Calculated properties

zirconium titanium aluminum silicide (Zr3Ti3Al2Si) in P-62m, hexagonal by PET-OMAD-S (machine-learned potential) → G_H 43.59 GPa, Hill-averaged Young's modulus 114.7 GPa, elastic modulus C11 169.7 GPa, elastic modulus C12 59.98 GPa, elastic modulus C13 93.18 GPa, elastic modulus C33 108.6 GPa
ordered Mg0.5Zn0.5Se0.5Te0.5 in Cc, monoclinic by PET-OMAD-S (machine-learned potential) → G_H 17.51 GPa, Hill-averaged Young's modulus 46.66 GPa, Hill-averaged Poisson ratio 0.332, speed of sound (longitudinal, polycrystalline) 3.930 km s⁻¹, speed of sound (shear waves, polycrystal) 1.969 km s⁻¹, Debye temperature from elastic constants 218.6 K
niobium tungsten molybdenum carbide (NbW3Mo2C3) in P3m1, trigonal by PET-MAD-S 1.6 (machine-learned potential) → G_H 120.8 GPa, Hill-averaged Young's modulus 316.2 GPa, elastic modulus C11 438.7 GPa, elastic modulus C12 177.8 GPa, elastic modulus C13 197.1 GPa, elastic modulus C33 465.9 GPa
Rb4KH5 in R-3m by DFT-PBEsol → G_H 9.36 GPa, Hill-averaged Young's modulus 22.57 GPa, elastic modulus C11 24.53 GPa, elastic modulus C12 6.30 GPa, elastic modulus C13 7.40 GPa